We ran ωB97X-D3(BJ) on gaseous Ir(CO)(N2) (name: carbonyl(dinitrogen)iridium) and found that its Ir-C distance is 1.853 Å, its Ir-N distance (center to ligand) is 2.018 Å and its C-Ir-N angle is 180 degrees. We ran ωB97X-D3(BJ) on the post-reactive complex in the gas-phase reaction of Ir(CH2CHCH2)(CO)3 with HI to give IrI(CO)3 and CH3CHCH2 (spin singlet) and found that its Ir-C distance (bond that the reaction breaks) is 2.16 Å, its Ir-C Mayer bond order (bond that the reaction breaks) is 1.29, its H-I distance (bond that the reaction breaks) is 3.41 Å, its H-I Mayer bond order (bond that the reaction breaks) is 0.00, its Ir-I distance (bond that the reaction forms) is 2.70 Å and its Ir-I Mayer bond order (bond that the reaction forms) is 0.60. When an intermediate of the gas-phase silylation IrCp(CO)2 + SiH4 → Ir(SiH3)(CO)2 + CpH (singlet, whose only reacting bonds are the old Ir-C and the new Ir-Si) is calculated with ωB97X-D3(BJ), the Ir-C distance (bond that the reaction breaks) is 2.21 Å, the Ir-C Mayer bond order (bond that the reaction breaks) is 1.12, the H-Si distance (bond that the reaction breaks) is 2.54 Å, the H-Si Mayer bond order (bond that the reaction breaks) is 0.08, the Ir-Si distance (bond that the reaction forms) is 2.34 Å and the Ir-Si Mayer bond order (bond that the reaction forms) is 0.94. When the gas-phase ligand exchange Ir(CH2CHCHCH2)Cp + AlH3 → IrH(CH2CHCHCH2) + AlH2Cp is calculated with ωB97X-D3(BJ), the Ir-C distance (reacting bond in the first reactant) is 2.19 Å, the Ir-C Mayer bond order (reacting bond in the first reactant) is 2.16, the Hirshfeld charge on the Ir in the first reactant is 0.15 e, the Al-H distance (reacting bond in the second reactant) is 1.59 Å, the Al-H Mayer bond order (reacting bond in the second reactant) is 0.95 and the Hirshfeld charge on the Al in the second reactant is 0.49 e. We ran ωB97X-D3(BJ) on the product complex of the gas-phase silylation Ir(EtCp)(cod) + SiH4 → Ir(SiH3)(cod) + EtCpH (singlet; EtCpH: 1-ethylcyclopentadiene, cod: 1,5-cyclooctadiene) and found that its Ir-C distance (bond that the reaction breaks) is 2.15 Å, its Ir-C Mayer bond order (bond that the reaction breaks) is 2.13, its H-Si distance (bond that the reaction breaks) is 2.64 Å, its H-Si Mayer bond order (bond that the reaction breaks) is 0.00, its Ir-Si distance (bond that the reaction forms) is 2.38 Å and its Ir-Si Mayer bond order (bond that the reaction forms) is 0.86. When the product complex of the gas-phase protolysis Ir(C2H4)2Cp + N2H4 → Ir(NH2NH)(C2H4)2 + CpH (spin singlet) is calculated with ωB97X-D3(BJ), the Ir-C distance (bond that the reaction breaks) is 2.17 Å, the Ir-C Mayer bond order (bond that the reaction breaks) is 1.30, the H-N distance (bond that the reaction breaks) is 2.61 Å, the H-N Mayer bond order (bond that the reaction breaks) is 0.00, the Ir-N distance (bond that the reaction forms) is 2.05 Å and the Ir-N Mayer bond order (bond that the reaction forms) is 1.23. We ran ωB97X-D3(BJ) on gaseous Ir(C2H4) (name: (ethylene)iridium) and found that its Ir-C distance (center to ligand) is 2.029 Å. We ran ωB97X-D3(BJ) on the transition structure for formation of IrH(CO)3 and BH2CH2CHCH2 via gas-phase ligand exchange of Ir(CH2CHCH2)(CO)3 with BH3 (reaction path with spin multiplicity 1) and found that its Ir-C distance (breaking bond) is 2.16 Å, its Ir-C Mayer bond order (breaking bond) is 0.78, its B-H distance (breaking bond) is 1.22 Å, its B-H Mayer bond order (breaking bond) is 0.94, its Ir-H distance (forming bond) is 2.33 Å and its Ir-H Mayer bond order (forming bond) is 0.00. When an intermediate of the gas-phase ligand exchange Ir(EtCp)(chd) + AlH3 → IrH(chd) + AlH2(EtCp) (singlet, with both the old and the new bonds; chd: 1,3-cyclohexadiene) is calculated with ωB97X-D3(BJ), the Ir-C distance (bond that the reaction breaks) is 2.33 Å, the Ir-C Mayer bond order (bond that the reaction breaks) is 0.83, the Al-H distance (bond that the reaction breaks) is 1.91 Å, the Al-H Mayer bond order (bond that the reaction breaks) is 0.39, the Ir-H distance (bond that the reaction forms) is 1.68 Å and the Ir-H Mayer bond order (bond that the reaction forms) is 0.55. We ran ωB97X-D3(BJ) on the transition state of the gas-phase ligand exchange Ir(EtCp)(chd) + AlH3 → IrH(chd) + AlH2(EtCp) (singlet path, step 1 of 2; chd: 1,3-cyclohexadiene) and found that its Ir-C distance (bond that the reaction breaks) is 2.18 Å, its Ir-C Mayer bond order (bond that the reaction breaks) is 1.47, its Al-H distance (bond that the reaction breaks) is 1.60 Å, its Al-H Mayer bond order (bond that the reaction breaks) is 0.81, its Ir-H distance (bond that the reaction forms) is 2.39 Å and its Ir-H Mayer bond order (bond that the reaction forms) is 0.11. When gaseous Ir(C2H4)⁻ (singlet, anion of: (ethylene)iridium) is calculated with ωB97X-D3(BJ) (remark: a ground state's spin is unsure), the Ir-C distance (center to ligand) is 2.017 Å. We ran ωB97X-D3(BJ) on gaseous IrMeF3⁻ (triplet, anion of: trifluoro(methyl)iridium) and found that its Ir-C distance is 2.060 Å, its shortest Ir-F distance (center to ligand) is 1.881 Å, its longest Ir-F distance (center to ligand) is 2.018 Å, its smallest C-Ir-F angle is 88 degrees, its largest C-Ir-F angle is 180 degrees and its smallest F-Ir-F angle is 90 degrees. We ran ωB97X-D3(BJ) on the transition state of the gas-phase protolysis Ir(MeCp)(chd) + HCOOH → Ir(HCOO)(chd) + MeCpH (singlet path; MeCpH: 1-methylcyclopentadiene, chd: 1,3-cyclohexadiene) and found that its Ir-C distance (breaking bond) is 2.22 Å, its Ir-C Mayer bond order (breaking bond) is 0.98, its H-O distance (breaking bond) is 1.24 Å, its H-O Mayer bond order (breaking bond) is 0.44, its Ir-O distance (forming bond) is 2.15 Å and its Ir-O Mayer bond order (forming bond) is 0.38. When the gas-phase protolysis Ir(MeCp)(cod) + CH3OH → Ir(CH3O)(cod) + MeCpH (MeCpH: 1-methylcyclopentadiene, cod: 1,5-cyclooctadiene) is calculated with ωB97X-D3(BJ), the Ir-C distance (reacting bond in the first reactant) is 2.20 Å, the Ir-C Mayer bond order (reacting bond in the first reactant) is 1.95, the Hirshfeld charge on the Ir in the first reactant is 0.19 e, the H-O distance (reacting bond in the second reactant) is 0.96 Å and the H-O Mayer bond order (reacting bond in the second reactant) is 0.98. When an intermediate of the gas-phase ligand exchange IrCp(CO)2 + AlCl3 → IrCl(CO)2 + AlCpCl2 (spin multiplicity 1, containing both the breaking and the forming bonds) is calculated with ωB97X-D3(BJ), the Ir-C distance (bond that the reaction breaks) is 2.38 Å, the Ir-C Mayer bond order (bond that the reaction breaks) is 0.72, the Al-Cl distance (bond that the reaction breaks) is 2.23 Å, the Al-Cl Mayer bond order (bond that the reaction breaks) is 0.77, the Ir-Cl distance (bond that the reaction forms) is 2.41 Å and the Ir-Cl Mayer bond order (bond that the reaction forms) is 0.43. We ran ωB97X-D3(BJ) on gaseous IrMeCl2⁻ (doublet, anion of: dichloro(methyl)iridium) and found that its Ir-C distance is 2.009 Å, its Ir-Cl distance (center to ligand) is 2.286 Å, its smallest C-Ir-Cl angle is 93 degrees, its largest C-Ir-Cl angle is 94 degrees and its Cl-Ir-Cl angle is 173 degrees. We ran ωB97X-D3(BJ) on the transition state of the gas-phase protolysis Ir(EtCp)(cod) + N2H4 → Ir(NH2NH)(cod) + EtCpH (singlet path; EtCpH: 1-ethylcyclopentadiene, cod: 1,5-cyclooctadiene) and found that its Ir-C distance (breaking bond) is 2.26 Å, its Ir-C Mayer bond order (breaking bond) is 0.94, its H-N distance (breaking bond) is 1.55 Å, its H-N Mayer bond order (breaking bond) is 0.21, its Ir-N distance (forming bond) is 2.05 Å and its Ir-N Mayer bond order (forming bond) is 0.75. We ran ωB97X-D3(BJ) on the transition state of the gas-phase silylation Ir(EtCp)(cod) + SiH4 → Ir(SiH3)(cod) + EtCpH (singlet path, step 2 of 2; EtCpH: 1-ethylcyclopentadiene, cod: 1,5-cyclooctadiene) and found that its Ir-C distance (bond that the reaction breaks) is 2.09 Å, its Ir-C Mayer bond order (bond that the reaction breaks) is 1.62, its H-Si distance (bond that the reaction breaks) is 2.61 Å, its H-Si Mayer bond order (bond that the reaction breaks) is 0.10, its Ir-Si distance (bond that the reaction forms) is 2.40 Å and its Ir-Si Mayer bond order (bond that the reaction forms) is 0.83. When the transition state of the gas-phase silylation Ir(C2H4)2Cp + SiH4 → Ir(C2H4)2(SiH3) + CpH (singlet PES, step 1/2) is calculated with ωB97X-D3(BJ), the Ir-C distance (bond that the reaction breaks) is 2.16 Å, the Ir-C Mayer bond order (bond that the reaction breaks) is 1.63, the H-Si distance (bond that the reaction breaks) is 1.51 Å, the H-Si Mayer bond order (bond that the reaction breaks) is 0.82, the Ir-Si distance (bond that the reaction forms) is 2.95 Å and the Ir-Si Mayer bond order (bond that the reaction forms) is 0.19. When the transition state of the gas-phase protolysis Ir(C2H4)2Cp + HI → Ir(C2H4)2I + CpH (reaction path with spin multiplicity 1) is calculated with ωB97X-D3(BJ), the Ir-C distance (breaking bond) is 2.21 Å, the Ir-C Mayer bond order (breaking bond) is 1.95, the H-I distance (breaking bond) is 2.75 Å, the H-I Mayer bond order (breaking bond) is 0.10, the Ir-I distance (forming bond) is 4.17 Å and the Ir-I Mayer bond order (forming bond) is 0.08. When gaseous Ir(CO)(NH3)⁻ (singlet, anion of: ammine(carbonyl)iridium) is calculated with ωB97X-D3(BJ), the Ir-C distance is 1.768 Å, the Ir-N distance is 2.147 Å and the C-Ir-N angle is 180 degrees. We ran ωB97X-D3(BJ) on gaseous Ir(CO)⁺ (triplet, cation of: carbonyliridium) and found that its Ir-C distance is 1.867 Å. When the transition state of the gas-phase protolysis Ir(EtCp)(chd) + HCOOH → Ir(HCOO)(chd) + EtCpH (singlet path; EtCpH: 1-ethylcyclopentadiene, chd: 1,3-cyclohexadiene) is calculated with ωB97X-D3(BJ), the Ir-C distance (breaking bond) is 2.24 Å, the Ir-C Mayer bond order (breaking bond) is 0.84, the H-O distance (breaking bond) is 1.25 Å, the H-O Mayer bond order (breaking bond) is 0.44, the Ir-O distance (forming bond) is 2.15 Å and the Ir-O Mayer bond order (forming bond) is 0.35. When the product complex of the gas-phase silylation Ir(C2H4)2Cp + SiH4 → Ir(C2H4)2(SiH3) + CpH (spin singlet) is calculated with ωB97X-D3(BJ), the Ir-C distance (bond that the reaction breaks) is 2.15 Å, the Ir-C Mayer bond order (bond that the reaction breaks) is 2.21, the H-Si distance (bond that the reaction breaks) is 2.64 Å, the H-Si Mayer bond order (bond that the reaction breaks) is 0.00, the Ir-Si distance (bond that the reaction forms) is 2.38 Å and the Ir-Si Mayer bond order (bond that the reaction forms) is 0.84. We ran ωB97X-D3(BJ) on an intermediate of the gas-phase ligand exchange Ir(MeCp)(chd) + AlCl3 → Ir(chd)Cl + Al(MeCp)Cl2 (singlet, with both the old and the new bonds; chd: 1,3-cyclohexadiene) and found that its Ir-C distance (bond that the reaction breaks) is 2.31 Å, its Ir-C Mayer bond order (bond that the reaction breaks) is 0.92, its Al-Cl distance (bond that the reaction breaks) is 2.19 Å, its Al-Cl Mayer bond order (bond that the reaction breaks) is 0.89, its Ir-Cl distance (bond that the reaction forms) is 2.51 Å and its Ir-Cl Mayer bond order (bond that the reaction forms) is 0.32. When the product complex of the gas-phase silylation IrCp(CO)2 + SiH4 → Ir(SiH3)(CO)2 + CpH (spin singlet) is calculated with ωB97X-D3(BJ), the Ir-C distance (bond that the reaction breaks) is 2.15 Å, the Ir-C Mayer bond order (bond that the reaction breaks) is 1.99, the H-Si distance (bond that the reaction breaks) is 4.87 Å, the H-Si Mayer bond order (bond that the reaction breaks) is 0.00, the Ir-Si distance (bond that the reaction forms) is 2.38 Å and the Ir-Si Mayer bond order (bond that the reaction forms) is 0.80. When IrF6 + Zn(C2H5)2 → Ir(C2H5)F5 + Zn(C2H5)F (gas-phase ligand exchange) is calculated with ωB97X-D3(BJ), the Ir-C distance (new bond in the first product) is 2.08 Å, the Ir-C Mayer bond order (new bond in the first product) is 0.93, the Hirshfeld charge on the Ir in the first product is 0.78 e, the Zn-F distance (new bond in the second product) is 1.76 Å, the Zn-F Mayer bond order (new bond in the second product) is 0.79 and the Hirshfeld charge on the Zn in the second product is 0.56 e.